{"compound": "1T-titanium(IV) telluride", "space_group": "P-3m1", "system": "[1-100] axis strained uniaxially by +1%", "method": "GW (G0W0 from PBEsol)", "density of states within about 0.2 eV of the Fermi level [states/eV per atom]": 0.350, "mean Fermi velocity [10⁵ m/s]": 3.993}
{"compound": "Ga2NSb", "space_group": "Pmc21", "system": "-1.2% uniaxial strain along [100]", "method": "optPBE-vdW", "density of states within about 0.2 eV of the Fermi level [states/eV per atom]": 0.246, "energy relative to the unstrained cell [meV/atom]": 0.641, "uniaxial stress, positive in tension [GPa]": -0.910}
{"compound": "Al1 Hf4 O2 Zn1", "space_group": "P-6m2", "method": "LDA (VWN)", "density of states within about 0.2 eV of the Fermi level [states/eV per atom]": 0.750}
{"compound": "Al4 Ti1", "space_group": "I4/mmm", "method": "WC", "density of states within about 0.2 eV of the Fermi level [states/eV per atom]": 0.495}
{"compound": "VPd", "space_group": "Pmma", "method": "vdW-DF", "density of states within about 0.2 eV of the Fermi level [states/eV per atom]": 1.396, "mean Fermi velocity [10⁵ m/s]": 2.581}
{"compound": "Mo4 Nb2 Ta1 Ti1", "space_group": "R-3m", "method": "PBEsol", "density of states within about 0.2 eV of the Fermi level [states/eV per atom]": 0.902, "shear modulus (Hill average) [GPa]": 61.18, "Young's modulus (Hill average) [GPa]": 168.2, "elastic constant C11 [GPa]": 300.1, "elastic constant C12 [GPa]": 179.0, "elastic constant C13 [GPa]": 190.0}
{"compound": "Rh1 Sc5", "space_group": "C2/m", "method": "r²SCAN+D3(BJ)", "density of states within about 0.2 eV of the Fermi level [states/eV per atom]": 1.165}
{"compound": "Co1 Ir1 Nb1", "space_group": "P63/mmc", "system": "under 8 GPa pressure", "method": "optB86b-vdW", "density of states within about 0.2 eV of the Fermi level [states/eV per atom]": 0.785}
{"compound": "Nb2 Si2 Ti1", "space_group": "P4/mbm", "method": "r²SCAN", "density of states within about 0.2 eV of the Fermi level [states/eV per atom]": 0.247}
{"compound": "Co1 Cu2 Ni3 Sn2", "space_group": "Fmmm", "system": "under 6 GPa pressure", "method": "HSE06", "density of states within about 0.2 eV of the Fermi level [states/eV per atom]": 0.252}
{"compound": "Au5 Pt1", "space_group": "Cmmm", "system": "-3.6% biaxial strain in (100), no Poisson relaxation", "method": "r²SCAN", "density of states within about 0.2 eV of the Fermi level [states/eV per atom]": 0.267, "energy relative to the unstrained cell [meV/atom]": 57.23, "mean in-plane stress, positive in tension [GPa]": -16.63}
{"compound": "Li3 Sn1", "space_group": "Fm-3m", "system": "under 3 GPa pressure", "method": "r²SCAN+D3(BJ)", "density of states within about 0.2 eV of the Fermi level [states/eV per atom]": 0.280, "mean Fermi velocity [10⁵ m/s]": 9.049}
{"compound": "Ag1 Hf4 Pd1", "space_group": "Cmmm", "method": "HISS+SOC", "density of states within about 0.2 eV of the Fermi level [states/eV per atom]": 0.459}
{"compound": "Sc2ZrAg3", "space_group": "P4/mmm", "method": "LDA", "density of states within about 0.2 eV of the Fermi level [states/eV per atom]": 1.012}
{"compound": "Ga5 Pd1 Sc1", "space_group": "P4/mmm", "method": "LDA", "density of states within about 0.2 eV of the Fermi level [states/eV per atom]": 0.329}
{"compound": "Pt2B", "space_group": "P63/mmc", "system": "+3.38% shear strain between [0001] and [11-20]", "method": "r²SCAN+SOC", "density of states within about 0.2 eV of the Fermi level [states/eV per atom]": 0.545, "energy relative to the unstrained cell [meV/atom]": -0.998, "shear stress [GPa]": -0.544}